DFT results

Calculations on HfCl₄ (P2/c) (-2% (001) biaxial strain) with rev-vdW-DF2 (remark: doubtful) yield a harmonic mean of the directional hole effective masses of 1.602 m0.
Calculations on Al₃Fe₃Si (R-3m) with PET-OMat-S (machine-learned potential) yield a B_0 of 169 GPa.
Calculations on VW₃Se₈ (P-6m2) with MS0 (remark: doubtful: it includes the strain energy of another functional's geometry) yield an E_form of -0.5 eV atom⁻¹.
With DFT-HSE06, we obtain for PbBa₂Te₃ (P-3m1) a calculated minimum direct band gap of 2.303 eV, an arithmetic mean of the Voigt and Reuss shear moduli of 18.91 GPa, a Hill-averaged Young's modulus of 47.79 GPa, a C11 of 57.25 GPa, a C12 of 17.14 GPa and a C13 of 26.01 GPa.
With PET-MAD-S 1.6 (machine-learned potential), we obtain for Mo₁₄NbTi (Cmmm) (-1.5% axial strain in the [001] direction) a mean atomic volume of 16 Å3/atom.
Calculations on ZrV3Rh12 (Im-3m) with DFT-r2SCAN yield a DOS within ~0.4 eV of E_F of 0.691 states/eV per atom.
With PET-OMat-S (machine-learned potential), we obtain for SnCo₄Ti₈Sb₃ (Cm) a minimum optical phonon frequency ω_min at the Γ point (imaginary modes negative) of 67.10 cm^-1.
Calculations on C₈H₈BrNO₂ (P2₁) with DD-RSH-CAM yield a calculated band-gap energy of 5.1 eV.
Calculations on Sc2Al3BN6 (R3) (+3% biaxial strain in the (0001) plane) with DFT-r2SCAN yield a harmonic mean of the directional hole effective masses of 0.832 m0, an energy difference ΔE with respect to the unstrained lattice of 16.96 meV/atom and a mean biaxial stress (tension positive) of 8.345 GPa.
With SCAN+rVV10, we obtain for Ga₂CaSe₂Te₂ (Cccm) an E_form of -0.9 eV atom⁻¹.
With DFT-HSE06, we obtain for Au₈SF₆ (R-3) a calculated minimum direct band gap of 1.111 eV.
Calculations on Ru₂Ir₃Cr (Amm2) (-1% axial strain in the [010] direction) with DFT-r2SCAN yield a mean atomic volume of 13 Å3/atom.
With DFT-PBEsol, we obtain for ZrHfS₃ (C2/m) (+1.6% axial strain in the [100] direction) a mean atomic volume of 19 Å3/atom.
With DFT-PBEsol, we obtain for Ir₁₃Cr₃ (Amm2) (remark: doubtful: two programs disagree under PBEsol) a largest atomic spin magnetic moment of 1.042 μ_B.
Calculations on AlPd₆Sb (Amm2) with PET-OMat-S (machine-learned potential) yield a mean atomic volume of 16 Å3/atom.
Calculations on MgTaRuCu (P4222) with DFT-r2SCAN yield a DOS within ~0.4 eV of E_F of 0.563 states/eV per atom and an energy relative to the F-43m ordering of -40.43 meV/atom.
With DFT-r2SCAN, we obtain for Cd2InSbO6 (R3) an elastic-constant Debye temperature T_D of 440.5 K.
With DFT-r2SCAN, we obtain for CuBaSO (Pmmm) (-1.5% axial strain in the [001] direction) a DOS within ~0.2 eV of E_F of 0.342 states/eV per atom and a Fermi velocity averaged over the Fermi surface of 4.903 10⁵ m/s.
Calculations on MoGe₂ (P6₂22) with DFT-r2SCAN yield an arithmetic mean of the Voigt and Reuss shear moduli of 116.3 GPa, a Hill-averaged Young's modulus of 286.0 GPa, a C11 of 316.3 GPa, a C12 of 70.70 GPa, a C13 of 114.2 GPa and a C33 of 371.2 GPa.
Calculations on Ga₃In₃PSb₅ (Pm) (+0.8% axial strain in the [001] direction) with PET-MAD-S 1.6 (machine-learned potential) yield an energy difference ΔE with respect to the unstrained lattice of 0.500 meV/atom and a uniaxial tensile stress (negative in compression) of 0.657 GPa.
Calculations on CoNb₂ (I4/mcm) with DFT-r2SCAN yield a cell length a of 6.075 Å, a lattice parameter c of 4.997 Å, a mass density of 8.815 g/cm3 and a mean nearest-neighbour distance of 2.568 Å.
With DFT-HSE06, we obtain for AuCaF₅ (P-1) a calculated minimum direct band gap of 4.803 eV, an arithmetic mean of the Voigt and Reuss shear moduli of 10.11 GPa, a Hill-averaged Young's modulus of 24.59 GPa, a Poisson's ratio (Voigt–Reuss–Hill average) of 0.216, a speed of sound (longitudinal, polycrystalline) of 2.568 km s⁻¹ and a transverse elastic wave velocity in the polycrystal of 1.545 km s⁻¹.
With rMGGAC, we obtain for BaAuRhP2 (I-4m2) a DOS within ~0.2 eV of E_F of 0.719 states/eV per atom.
With DFT-HSE06, we obtain for HfSTe (P2₁/m) a calculated band-gap energy of 0.3 eV.